Calculated properties

PBEsol run on Ba3CaTi4O10 (I4/mmm) finished: density = 5.422 g/cm³, mean distance to the nearest neighbour = 2.126 Å, lattice constant a = 5.548 Å, lattice constant c = 15.99 Å, mean distance from the Ca site to its 12 nearest neighbours = 2.797 Å
r²SCAN run on Nb3Mo2Al (P4/mmm) finished: density = 8.213 g/cm³, mean distance to the nearest neighbour = 2.772 Å, lattice constant a = 3.290 Å, lattice constant c = 9.295 Å, mean distance from the Nb site to its 14 nearest neighbours = 2.980 Å
HSE06 run on Cd2SSe (C2/m) finished: density = 6.442 g/cm³, mean distance to the nearest neighbour = 2.770 Å
r²SCAN run on ScTiZr6 (P-6m2) finished: density = 5.845 g/cm³, mean distance to the nearest neighbour = 3.129 Å, lattice constant a = 6.436 Å, lattice constant c = 5.069 Å, mean distance from the Ti site to its 12 nearest neighbours = 3.167 Å
r²SCAN run on Ag₂InSb (P2₁/m, #11) finished: density = 8.503 g/cm³, mean distance to the nearest neighbour = 2.909 Å, lattice constant a = 6.236 Å, lattice constant b = 3.359 Å, lattice constant c = 8.673 Å, β of the conventional cell = 103.5 °
HSE06 run on InK₃H₂F₄ (C2/m, #12) finished: density = 2.792 g/cm³, mean distance to the nearest neighbour = 2.209 Å, lattice constant a = 10.45 Å, lattice constant b = 6.601 Å, lattice constant c = 6.515 Å, β of the conventional cell = 124.8 °
r²SCAN run on Ca2ZrPt7P3 (I-4m2) finished: density = 12.06 g/cm³, mean distance to the nearest neighbour = 2.540 Å, lattice constant a = 4.059 Å, lattice constant c = 27.24 Å, mean distance from the Zr site to its 12 nearest neighbours = 2.861 Å
r2SCAN+D3(BJ) run on Zr₂NbSe₃Te₂S (Cm, #8) finished: density = 5.679 g/cm³, mean distance to the nearest neighbour = 2.645 Å, lattice constant a = 14.23 Å, lattice constant b = 3.722 Å, lattice constant c = 9.358 Å, β of the conventional cell = 109.3 °
PBEsol run on Fe3CoPd4 (P4/mmm) finished: density = 10.38 g/cm³, mean distance to the nearest neighbour = 2.632 Å, lattice constant a = 2.652 Å, lattice constant c = 14.84 Å, mean distance from the Pd site to its 12 nearest neighbours = 2.642 Å
r2SCAN+rVV10 run on TaMoTe4 (Amm2) finished: density = 8.168 g/cm³, mean distance to the nearest neighbour = 2.742 Å, lattice constant a = 3.649 Å, lattice constant b = 14.02 Å, lattice constant c = 6.257 Å, mean distance from the Ta site to its 6 nearest neighbours = 2.783 Å
r2SCAN+D3(BJ) run on ReNb₂Te₆ (C2/m, #12) finished: density = 7.953 g/cm³, mean distance to the nearest neighbour = 2.715 Å, lattice constant a = 17.46 Å, lattice constant b = 3.590 Å, lattice constant c = 8.221 Å, β of the conventional cell = 112.8 °
r²SCAN run on C₃Si₅ (Pmm2, #25) finished: density = 2.825 g/cm³, mean distance to the nearest neighbour = 1.954 Å, lattice constant a = 3.199 Å, lattice constant b = 3.344 Å, lattice constant c = 9.695 Å, mean distance from the C site to its 4 nearest neighbours = 1.912 Å
r²SCAN run on ZrCs₂ClBr₅ (I4mm, #107) finished: density = 4.042 g/cm³, mean distance to the nearest neighbour = 2.872 Å, lattice constant a = 7.724 Å, lattice constant c = 10.91 Å, mean distance from the Zr site to its 6 nearest neighbours = 2.611 Å
r²SCAN run on ZrGe₂Si₃N₈ (Cc, #9) finished: density = 4.231 g/cm³, mean distance to the nearest neighbour = 1.771 Å, lattice constant a = 8.055 Å, lattice constant b = 14.23 Å, lattice constant c = 5.930 Å, β of the conventional cell = 91.45 °
r²SCAN run on NaNiF3 (Pm-3m) finished: density = 3.820 g/cm³, mean distance to the nearest neighbour = 2.123 Å, lattice constant a = 3.921 Å, mean distance from the Na site to its 12 nearest neighbours = 2.773 Å
PBEsol run on AgLaCaSSe₂ (Cmcm, #63) finished: density = 5.471 g/cm³, mean distance to the nearest neighbour = 2.678 Å, lattice constant a = 4.112 Å, lattice constant b = 13.13 Å, lattice constant c = 10.72 Å, mean distance from the Ag site to its 4 nearest neighbours = 2.563 Å
r²SCAN run on TiHgCdSe₄ (I4̄, #82) finished: density = 5.724 g/cm³, mean distance to the nearest neighbour = 2.484 Å, lattice constant a = 5.832 Å, lattice constant c = 11.54 Å, mean distance from the Hg site to its 4 nearest neighbours = 2.683 Å
r²SCAN run on Pd₅S₅O₃ (Cm, #8) finished: density = 5.736 g/cm³, mean distance to the nearest neighbour = 2.195 Å, lattice constant a = 11.36 Å, lattice constant b = 6.616 Å, lattice constant c = 5.716 Å, β of the conventional cell = 93.43 °
PBEsol run on CuRhCe₂Ge₄ (Amm2, #38) finished: density = 8.108 g/cm³, mean distance to the nearest neighbour = 2.569 Å, lattice constant a = 4.263 Å, lattice constant b = 4.211 Å, lattice constant c = 16.82 Å, mean distance from the Ce site to its 15 nearest neighbours = 3.240 Å
r²SCAN run on AlAg₂Ca₃ (P4/mmm, #123) finished: density = 3.977 g/cm³, mean distance to the nearest neighbour = 3.188 Å, lattice constant a = 3.630 Å, lattice constant c = 11.50 Å, mean distance from the Al site to its 8 nearest neighbours = 3.239 Å
r²SCAN run on LaScRh2Te2 (P-4m2) finished: density = 7.682 g/cm³, mean distance to the nearest neighbour = 2.800 Å, lattice constant a = 4.616 Å, lattice constant c = 6.543 Å, mean distance from the La site to its 4 nearest neighbours = 2.928 Å
r2SCAN+D3(BJ) run on CS2 (Pbcn), at 1.5 GPa finished: density = 1.857 g/cm³, mean distance to the nearest neighbour = 1.549 Å, shortest distance from C to another atom = 1.549 Å; vs measured: CS2 (phase not stated) at ambient pressure: density = 1.5539 g/cm³ (157.5 K)
r²SCAN run on CuW₂Ti (P4mm, #99) finished: density = 13.26 g/cm³, mean distance to the nearest neighbour = 2.662 Å, lattice constant a = 3.195 Å, lattice constant c = 5.877 Å, mean distance from the W site to its 14 nearest neighbours = 2.876 Å
r2SCAN+rVV10 run on CO₂ (carbon dioxide) (Fm3̄m, #225) finished: density = 3.321 g/cm³, mean distance to the nearest neighbour = 1.926 Å, lattice constant a = 4.448 Å, shortest distance from C to another atom = 1.926 Å; vs measured: CO2 (solid, Pa-3): density = 1.594 g/cm³ (173 K)